Calculated properties

When Hf6O9N2 [No. 1] is calculated with DFT (PBE), the formation energy is -3.0 eV/atom.